Task: estimate the LAK + Boltzmann transport with a constant relaxation time result for Pt₂Ga (Pmma, #51) (structure optimized with r2SCAN, axes chosen so that a > c > b) (remark: the same calculation in r2SCAN missed its lab check on Hall coefficients for a constant mean free path).
Answer: ordinary Hall coefficient R_0 at 295 K in a weak field parallel to a (negative for electron-like carriers) -26.1 ×10⁻¹⁰ m³/C, ordinary R_H (B ∥ b, B → 0, 295 K) -29.0 ×10⁻¹⁰ m³/C, R_H (ordinary, B → 0, B ∥ c, T = 295 K, negative if electron-like) 2.53 ×10⁻¹⁰ m³/C and ordinary Hall coefficient R_0 in the weak-field limit at 295 K, averaged over directions (negative for electron-like carriers) -17.5 ×10⁻¹⁰ m³/C

Q: What does LAK + Boltzmann transport with a constant mean free path give for MgNi₆Ge₆ (P6/mmm, #191) (at the r2SCAN equilibrium geometry) (remark: the same calculation in r2SCAN missed its lab check; so anisotropic that a polycrystal's value can lie far from the mean)?
A: The ordinary Hall coefficient R_0 at 295 K in a weak field parallel to a (negative for electron-like carriers) is -1.35 ×10⁻¹⁰ m³/C, the R_H (ordinary, B → 0, B ∥ c, T = 295 K, negative if electron-like) is -4.88 ×10⁻¹⁰ m³/C and the ordinary Hall coefficient R_0 in the weak-field limit at 295 K, averaged over directions (negative for electron-like carriers) is -2.53 ×10⁻¹⁰ m³/C.

Q: What does r²SCAN + Boltzmann transport with a constant mean free path give for BaCd (Pm-3m) (r2SCAN structure) (remark: this method missed its lab check)?
A: The normal Hall coefficient at 295 K (low field, negative for n-type conduction) is 1.84 ×10⁻¹⁰ m³/C.

Task: estimate the HSE06 + Boltzmann transport with a constant relaxation time result for Pt₂ZrIn (Fm3̄m, #225) (at the r2SCAN equilibrium geometry) (remark: the same calculation in r2SCAN missed its lab check on Hall coefficients for a constant mean free path; the lattice has imaginary phonons at 295 K in one or more functionals).
Answer: normal Hall coefficient at 295 K (low field, negative for n-type conduction) 0.269 ×10⁻¹⁰ m³/C

Q: What does LAK + Boltzmann transport with a constant mean free path give for Pt₅Ga₃ (Cmmm, #65) (structure optimized with r2SCAN, axes chosen so that b > a > c) (remark: the same calculation in r2SCAN missed its lab check; the lattice has imaginary phonons at 295 K in one or more functionals; so anisotropic that a polycrystal's value can lie far from the mean)?
A: The ordinary Hall coefficient R_0 at 295 K in a weak field parallel to a (negative for electron-like carriers) is -3.99 ×10⁻¹⁰ m³/C, the ordinary R_H (B ∥ b, B → 0, 295 K) is -2.82 ×10⁻¹⁰ m³/C, the R_H (ordinary, B → 0, B ∥ c, T = 295 K, negative if electron-like) is -2.11 ×10⁻¹⁰ m³/C and the ordinary Hall coefficient R_0 in the weak-field limit at 295 K, averaged over directions (negative for electron-like carriers) is -2.97 ×10⁻¹⁰ m³/C.

Task: estimate the r²SCAN + Boltzmann transport with a constant mean free path result for Mo2IrB2 (Pnnm) (r2SCAN structure, axes c < a < b) (remark: this method missed its lab check; the mean Hall coefficient's sign depends on the scattering that is assumed; the bands' parts of the mean Hall coefficient nearly cancel, so unequal scattering could change even its sign).
Answer: ordinary Hall coefficient R_0 at 295 K in a weak field parallel to a (negative for electron-like carriers) -2.63 ×10⁻¹⁰ m³/C, ordinary R_H (B ∥ b, B → 0, 295 K) -0.958 ×10⁻¹⁰ m³/C, R_H (ordinary, B → 0, B ∥ c, T = 295 K, negative if electron-like) 3.71 ×10⁻¹⁰ m³/C and ordinary Hall coefficient R_0 in the weak-field limit at 295 K, averaged over directions (negative for electron-like carriers) 0.041 ×10⁻¹⁰ m³/C

Task: estimate the HSE06 + Boltzmann transport with a constant mean free path result for fcc Al (at the r2SCAN equilibrium geometry) (remark: the same calculation in r2SCAN missed its lab check).
Answer: normal Hall coefficient at 295 K (low field, negative for n-type conduction) -0.413 ×10⁻¹⁰ m³/C

Task: estimate the PBEsol + Boltzmann transport with a constant mean free path result for CaNiGe (P4/nmm, #129) (at the r2SCAN equilibrium geometry) (remark: the same calculation in r2SCAN missed its lab check; so anisotropic that a polycrystal's value can lie far from the mean).
Answer: ordinary Hall coefficient R_0 at 295 K in a weak field parallel to a (negative for electron-like carriers) 1.37 ×10⁻¹⁰ m³/C, R_H (ordinary, B → 0, B ∥ c, T = 295 K, negative if electron-like) 1.48 ×10⁻¹⁰ m³/C and ordinary Hall coefficient R_0 in the weak-field limit at 295 K, averaged over directions (negative for electron-like carriers) 1.41 ×10⁻¹⁰ m³/C

Q: What does r²SCAN + Boltzmann transport with a constant mean free path give for YIrSi3 (I4mm) (r2SCAN structure) (remark: this method missed its lab check; the bands' parts of the mean Hall coefficient nearly cancel, so unequal scattering could change even its sign)?
A: The ordinary Hall coefficient R_0 at 295 K in a weak field parallel to a (negative for electron-like carriers) is 0.877 ×10⁻¹⁰ m³/C, the R_H (ordinary, B → 0, B ∥ c, T = 295 K, negative if electron-like) is 1.84 ×10⁻¹⁰ m³/C and the ordinary Hall coefficient R_0 in the weak-field limit at 295 K, averaged over directions (negative for electron-like carriers) is 1.20 ×10⁻¹⁰ m³/C.

Q: What does r²SCAN + Boltzmann transport with a constant relaxation time give for NiAs-type CuSn (at the r2SCAN equilibrium geometry) (remark: this method missed its lab check on Hall coefficients for a constant mean free path)?
A: The ordinary Hall coefficient R_0 at 295 K in a weak field parallel to a (negative for electron-like carriers) is -0.273 ×10⁻¹⁰ m³/C, the R_H (ordinary, B → 0, B ∥ c, T = 295 K, negative if electron-like) is -0.627 ×10⁻¹⁰ m³/C and the ordinary Hall coefficient R_0 in the weak-field limit at 295 K, averaged over directions (negative for electron-like carriers) is -0.391 ×10⁻¹⁰ m³/C.

Task: estimate the r²SCAN + Boltzmann transport with a constant relaxation time result for La₃Sn₇ (Cmmm, #65) (r2SCAN-relaxed structure, a < c < b) (remark: this method missed its lab check on Hall coefficients for a constant mean free path).
Answer: ordinary Hall coefficient R_0 at 295 K in a weak field parallel to a (negative for electron-like carriers) 1.81 ×10⁻¹⁰ m³/C, ordinary R_H (B ∥ b, B → 0, 295 K) -5.03 ×10⁻¹⁰ m³/C, R_H (ordinary, B → 0, B ∥ c, T = 295 K, negative if electron-like) 11.2 ×10⁻¹⁰ m³/C and ordinary Hall coefficient R_0 in the weak-field limit at 295 K, averaged over directions (negative for electron-like carriers) 2.66 ×10⁻¹⁰ m³/C

Task: estimate the PBEsol + Boltzmann transport with electron-phonon scattering result for CoTe₂ (P3̄m1, #164) (remark: the same calculation in r2SCAN missed its lab check on Hall coefficients for a constant mean free path; without dispersion, so weakly bound layers or chains may lie too far apart; so anisotropic that a polycrystal's value can lie far from the mean).
Answer: ordinary Hall coefficient R_0 at 295 K in a weak field parallel to a (negative for electron-like carriers) 0.448 ×10⁻¹⁰ m³/C, R_H (ordinary, B → 0, B ∥ c, T = 295 K, negative if electron-like) 1.16 ×10⁻¹⁰ m³/C, ordinary Hall coefficient R_0 in the weak-field limit at 295 K, averaged over directions (negative for electron-like carriers) 0.683 ×10⁻¹⁰ m³/C and μ_Hall (295 K, e-ph scattering only, from direction-averaged quantities) 3.0 cm²/(V s)

Q: What does r²SCAN + Boltzmann transport with a constant mean free path give for La₃Ni₄Si₄ (Immm, #71) (structure optimized with r2SCAN, axes chosen so that c > b > a) (remark: this method missed its lab check; a component's sign depends on the scattering that is assumed)?
A: The ordinary Hall coefficient R_0 at 295 K in a weak field parallel to a (negative for electron-like carriers) is 1.16 ×10⁻¹⁰ m³/C, the ordinary R_H (B ∥ b, B → 0, 295 K) is 3.19 ×10⁻¹⁰ m³/C, the R_H (ordinary, B → 0, B ∥ c, T = 295 K, negative if electron-like) is 0.179 ×10⁻¹⁰ m³/C and the ordinary Hall coefficient R_0 in the weak-field limit at 295 K, averaged over directions (negative for electron-like carriers) is 1.51 ×10⁻¹⁰ m³/C.

Q: What does PBEsol + Boltzmann transport with a constant mean free path give for ScRhSi (Pnma, #62) (r²SCAN geometry, b < a < c setting) (remark: the same calculation in r2SCAN missed its lab check; the mean Hall coefficient's sign depends on the scattering that is assumed)?
A: The ordinary Hall coefficient R_0 at 295 K in a weak field parallel to a (negative for electron-like carriers) is 2.37 ×10⁻¹⁰ m³/C, the ordinary R_H (B ∥ b, B → 0, 295 K) is 1.49 ×10⁻¹⁰ m³/C, the R_H (ordinary, B → 0, B ∥ c, T = 295 K, negative if electron-like) is -5.27 ×10⁻¹⁰ m³/C and the ordinary Hall coefficient R_0 in the weak-field limit at 295 K, averaged over directions (negative for electron-like carriers) is -0.469 ×10⁻¹⁰ m³/C.

Task: estimate the LAK + Boltzmann transport with a constant mean free path result for D022 Al3Ta (I4/mmm) (r2SCAN structure) (remark: the same calculation in r2SCAN missed its lab check; the mean Hall coefficient's sign depends on the scattering that is assumed).
Answer: ordinary Hall coefficient R_0 at 295 K in a weak field parallel to a (negative for electron-like carriers) -7.00 ×10⁻¹⁰ m³/C, R_H (ordinary, B → 0, B ∥ c, T = 295 K, negative if electron-like) 36.9 ×10⁻¹⁰ m³/C and ordinary Hall coefficient R_0 in the weak-field limit at 295 K, averaged over directions (negative for electron-like carriers) 7.62 ×10⁻¹⁰ m³/C

Task: estimate the HSE06 + Boltzmann transport with a constant relaxation time result for Nb₃Al₂N (P4₁32, #213) (at the r2SCAN equilibrium geometry) (remark: the same calculation in r2SCAN missed its lab check on Hall coefficients for a constant mean free path).
Answer: normal Hall coefficient at 295 K (low field, negative for n-type conduction) 4.75 ×10⁻¹⁰ m³/C